Computed values

| formula | system | theory | remark | result |
|---|---|---|---|---|
| bare (100) face of TiN | surface Ti atom (bonded to 5 N, and to F of the adsorbate; 0.2 Å above the adsorbate-free surface's top heavy atom) beside the adsorbed product of the step WF6 → WF5* + F*, coverage = 0.86/nm2 | PBEsol ΔSCF on r²SCAN+rVV10 geometries | its lab check passed, but had no case like this; the program warned about the relaxation's electronic state; the product may have lower forms | Ti 2p3/2 core-level shift with respect to the substrate line 0.71 eV |
| fluorine-terminated anatase TiO₂(101) (5.2 terminal F/nm², 5.2 bridging F/nm²) | surface Ti atom (bonded to 2 F and 4 O, and to O of the adsorbate; 1.5 Å below the adsorbate-free surface's top heavy atom) beside intact adsorbed EtOH, coverage = 0.86/nm2 | r²SCAN ΔSCF on r²SCAN+rVV10 geometries | its lab check passed, but had no case like this; less sure, as electrons probably drifted into a level that the hole pulls down; less sure for a transition metal in a compound | Ti 2p3/2 core-level shift with respect to the substrate line 0.67 eV; relaxation contribution to the Ti 2p3/2 chemical shift with respect to the substrate peak 0.26 eV |
| bare C54-phase TiSi₂(001) | surface Ti atom (bonded to 7 Si, and to 5 C of the adsorbate; 0.5 Å above the adsorbate-free surface's top heavy atom) beside reacted HfCp(NMe2)3 (split into C6H18HfN3 (on Si and Ti) and C5H5 (on Ti)), coverage = 0.64/nm2 | RPBE ΔSCF on r²SCAN+rVV10 geometries | its lab check passed, but had no case like this; the thin slab distorts; the surface is metastable, as it has a lower form; other products may be lower | Ti 2p3/2 core-level shift with respect to the substrate line 0.79 eV |
| HfO₂(-111) (monoclinic, clean surface) | Ti atom (in I3Ti; bonded to 3 I, and to 2 O of the surface) of reacted TiI4 (split into I3Ti (on Hf and O) and I (on Hf)), coverage = 0.76/nm2 | HSE06 ΔSCF on r²SCAN+rVV10 geometries | not checked against measurements; other products may be lower; less sure, as electrons probably drifted into a level that the hole pulls down; less sure for a transition metal in a compound | core-level Ti 2p3/2 binding-energy shift (relative to Ti bonded to 4 I in gaseous titanium tetraiodide) -0.67 eV |